solid Ga(C3H9As)I3 (C3H9As has SMILES C[As](C)C), molecular crystal, space group P-1
functional: rev-vdW-DF2
mean Ga-I bond length: 2.568 Å
mean Ga-As bond length: 2.489 Å
shortest intermolecular I-H contact: 3.21 Å
shortest intermolecular I-C contact: 3.83 Å
shortest intermolecular I-I contact: 4.26 Å

restructured amorphous InGaZnO$_{4}$ surface bearing OH groups following uptake of 1.7 HF per nm², reaction HF(g) → HF(surface, split or whole), lateral cell area of 1.16 nm²
functional: RPBE//r2SCAN+rVV10
remark: not checked against measurements; a rebuilt layer, which a real surface needn't reach; one patch of a glass that a learned potential made
mean reaction energy (from zero up to this coverage): -1.09 eV
mean reaction energy (from 0.9 per nm² up to this coverage): -1.41 eV

uncovered (0001) face of ruthenium, band of the antisymmetric Ru-O stretch of O bonded to three Ru (4 modes per cell) at the reacting site after the step O2 → O* + O* (O2 dissociates at its O-O bond), lateral cell size 1.0 nm²
functional: rev-vdW-DF2
remark: the product may have lower forms
mean length of the stretching bonds: 2.006 Å

gas-phase reaction Ni(CH2CHCH2)Cp → Ni(CH2CHCH2) + Cp
functional: a collision-limit estimate on CCSD(T)//PBE0-D3(BJ) with Lindemann falloff
remark: not checked against measurements; a large T1 diagnostic
log10 of an upper bound on the rate constant in s⁻¹ (300 °C, in 100 Pa of N2): -20.0

gaseous YBr3, name: yttrium tribromide
functional: ωB97M-V//ωB97X-D3(BJ)
remark: not checked against measurements
vertical ionization energy: 10.70 eV
adiabatic ionization energy: 9.88 eV
vertical electron affinity: 1.48 eV
adiabatic electron affinity: 1.61 eV
anion vertical detachment energy: 1.72 eV

dissociation of SiH$_{3}$Cl* into SiH$_{2}$Cl* and H* on the Si-terminated C54 TiSi$_{2}$(111) surface precovered with 10.3 Cl atoms/nm², simulation cell of 1.36 nm² in the surface plane
functional: r2SCAN+rVV10//rev-vdW-DF2
remark: not checked against measurements; the surface itself rearranges; the layer rearranges into a lower form than its reference; an adsorbed state may be short-lived; the layer has a lower arrangement that the search missed; may include a further rebuilding of the surface
reaction energy (each species adsorbed separately): -0.32 eV

O vacancy with added Cl near the amorphous HfO$_{2}$/amorphous InGa$_{3}$Zn$_{2}$O$_{8}$ interface, within non-crystalline InGa$_{3}$Zn$_{2}$O$_{8}$, 0.7 Å from interface no. 1
functional: DFT (r2SCAN)
remark: one site in one model; shallow levels aren't counted
stable charge across the gap of amorphous InGa3Zn2O8: 1 e

gas-phase DEA reaction AuCl$_{2}$ + e⁻ → AuCl + Cl⁻
functional: CCSD(T)//ωB97X-D3(BJ)
remark: not checked against measurements
thermochemical threshold energy at 0 K: -1.17 eV

a free-standing (111) film of 4 cation layers cut from polar orthorhombic (Pca21) ZrO2, polar axis c, with 1 × (F⁻ added on the positive face and O replaced by F on the negative face) per 46 Å² cell
functional: r2SCAN+rVV10
remark: not checked against measurements
mean bond length of O bound to 4 cations (at the polarization's negative face): 2.19 Å
mean Bader charge of O bound to 4 cations (at the polarization's negative face): -1.34 e

polar orthorhombic HfO$_{2}$ (Pca2$_{1}$), yttrium-on-hafnium substitution, total spin moment of 2 μB in the +1 charge state and 1 μB in the 0 charge state
functional: DD-r2SCAN
remark: the same atoms are lower as another defect; such values missed their lab check
effective phonon energy (charge +1, along the +1/0 configuration coordinate): 27 meV
relaxation energy (charge 0, from the geometry of charge +1): 1.37 eV
Huang Rhys factor (charge 0, from the geometry of charge +1): 40
effective phonon energy (charge 0, along the +1/0 configuration coordinate): 30 meV
emission width at 0 K (electron capture at charge +1): 0.56 eV

a-In–Ga–Zn–O with cation ratio In:Ga:Zn = 1:1:4, O atom (neighbours Zn at 1.87 Å (which has 4 O), Zn at 2.07 Å (4 O), In at 2.10 Å (5 O), Zn at 2.44 Å (5 O); 3.99 Å from the defect) at an O vacancy (charge 0; the missing O was bonded to 1 Ga and 2 Zn; nearest metals Ga at 1.5 Å, Zn at 1.7 Å, Zn at 1.7 Å, Zn at 3.4 Å and Zn at 3.4 Å)
functional: DFT (r2SCAN)
remark: such values missed their lab check; a learned potential made the glass
quadrupole coupling C_Q of ¹⁷O: 2.91 MHz
field-gradient asymmetry η: 0.60

the aqueous conversion of [W(OH)4(H2O)2] (distorted octahedral, triplet) to [WO(OH)2(H2O)3] (octahedral, singlet), balanced by liquid water
functional: r2SCAN-D4/SMD//B3LYP-D4 with no outer waters
remark: not checked against measurements
standard Gibbs energy change at 25 °C: 57.8 kJ/mol

dissociation of adsorbed CH$_{2}$C(CH)NH$_{2}$ into adsorbed CH$_{2}$C(C)NH$_{2}$ and H on Mo/N-terminated β-Mo$_{2}$N(001)
functional: RPBE//rev-vdW-DF2
remark: not checked against measurements; the program warned about an electronic state
reaction energy (each species adsorbed separately): -0.02 eV

Bi-doped anatase TiO$_{2}$ with 2 Bi substituting for Ti and 1 oxygen vacancy per 16 formula units, lowest in energy of the arrangements tried, relaxed to σ$_{ij}$ = 0, P$\bar{1}$ space group, indexed on the ideal anatase cell with a ≤ b
functional: DFT (PBEsol)
remark: the same calculation in r2SCAN+rVV10 missed its lab check; the anatase cell is partly reconstructed
soft-mode frequency along a: 244 cm-1
soft-mode frequency along b: 219 cm-1
soft-mode frequency along c: 26 cm-1
soft-mode share of the ionic permittivity along a: 0.17
soft-mode share of the ionic permittivity along b: 0.17
soft-mode share of the ionic permittivity along c: 0.12

electron-attachment-induced fragmentation of vapor-phase Ir(O)H$_{2}$ into Ir(O)H⁻ and neutral H
functional: CCSD(T)//ωB97X-D3(BJ)
remark: not checked against measurements; some of this molecule's thresholds have a large triples correction
thermochemical threshold energy at 0 K: 0.77 eV

a-In–Ga–Zn–O with cation ratio In:Ga:Zn = 2:2:1, Zn atom (bonded to 5 O; 3.96 Å from the defect) at interstitial H (charge -1; as H on metal; nearest metals Ga at 1.8 Å, In at 2.0 Å, In at 2.7 Å, In at 3.0 Å and Ga at 3.0 Å)
functional: HSE06 on r2SCAN geometries
remark: such values missed their lab check; a learned potential made the glass; usually not the lowest form at this charge; the sign means little, as η is near 1
quadrupole coupling C_Q of ⁶⁷Zn: -10.0 MHz

fcc Cu(100) under a thin melt-quenched TaN layer, layer of 45 atoms per nm², mean of 2 samples, 102 Å² surface cell
functional: DFT (r2SCAN)
remark: a learned potential made the layer
mean Cu-N bond length between added atoms and the substrate: 2.04 Å
mean Cu-Ta bond length between added atoms and the substrate: 2.88 Å

HfZrO$_{4}$ (Pc), cobalt-on-hafnium substitution, total spin moment of 5 μB in the 0 charge state and 4 μB in the -1 charge state
functional: HISS
remark: the same atoms are lower as another defect; a real capture probably passes through an excited state; the carrier changes its orbital on the way; such barriers missed their lab check, and real ones can be far lower
Marcus capture barrier (electron capture at charge 0): 2.38 eV

gas-phase NbCl$_{5}$ + AlH(CH$_{3}$)$_{2}$ ligand-exchange product complex before dissociation into NbHCl$_{4}$ and Al(CH$_{3}$)$_{2}$Cl, spin multiplicity 1
functional: r2SCAN-D4//ωB97X-D3(BJ)
remark: not checked against measurements
enthalpy at 298 K relative to the separated reactants: -128.6 kJ/mol

Ti at the Σ3 (112)[1-10] symmetric tilt grain boundary (coherent twin) in bcc Mo, substituting for Mo, 2.74 solute atoms per nm²
functional: DFT (r2SCAN)
remark: the solute's site lies off the boundary plane
shortest Ti-Mo distance: 2.76 Å
Bader charge of the Ti solute: 1.20 e
expansion normal to the boundary, relative to the clean one: 0.00 Å

a-InGaO (In:Ga = 2:1), In atom (with a share of the trapped electrons; neighbours O at 2.09, 2.25, 2.35, 2.40, 2.42 and 2.46 Å; nearest metal In at 2.90 Å; 6.41 Å from the defect) at interstitial H (charge -1; as a hydroxyl; nearest metals Ga at 2.3 Å, In at 2.6 Å, Ga at 2.7 Å, In at 3.0 Å and Ga at 3.5 Å)
functional: HSE06 on r2SCAN geometries
remark: such values missed their lab check, which had only other elements; a learned potential made the glass; it may ionize in a larger cell; metals trap two of the electrons, and in HSE06 such forms are almost never as stable as charge +1; includes a lasting rearrangement of the glass
quadrupole coupling C_Q of ¹¹⁵In: -294 MHz
field-gradient asymmetry η: 0.58

clean (111) facet of Cu, reaction C6H4N3* + H2O → benzotriazole + OH* at a full inhibitor layer of benzotriazole (bound by benzotriazole → C6H4N3* + ½ H2; 4.7 per nm²), surface cell area 1.48 nm², p = 10 Pa
functional: transition-state theory on r2SCAN+rVV10
remark: this method missed its lab check on layers' densities and losses; other bonds change too
Arrhenius activation energy of desorption of the gaseous product (250 °C): 1.22 eV
log10 of the prefactor of desorption of the gaseous product in s⁻¹ (250 °C): 18.8
log10 of the rate constant of desorption of the gaseous product in s⁻¹ (250 °C): 7.1

a-GaZnO (Ga:Zn = 1:2), nearest metal to an H on metal at an O vacancy holding one H (charge +1)
functional: DFT (r2SCAN)
remark: such values missed their lab check; a learned potential made the glass; some sites include a lasting rearrangement of the glass
size of the quadrupole coupling C_Q of ⁷¹Ga (mean over 4 sites where that is Ga): 22.1 MHz
size of the quadrupole coupling C_Q of ⁷¹Ga (lowest of 4 sites where that is Ga): 8.6 MHz
size of the quadrupole coupling C_Q of ⁷¹Ga (highest of 4 sites where that is Ga): 35.1 MHz
scatter (1σ) of the size of the quadrupole coupling C_Q of ⁷¹Ga (over 4 sites where that is Ga): 12.0 MHz

pristine NiAl (110) facet, F atom (bonded to Al of the surface; one of 2 alike) of reacted SF6 (split into F3S (on Ni) and 3 × F (on Al)), surface coverage 1.08 nm⁻²
functional: PBEsol ΔSCF on r2SCAN+rVV10 geometries
remark: its lab check passed, but had no case like this; other products may be lower
core-level F 1s binding energy (from the Fermi level, calibrated to one measured line): 683.55 eV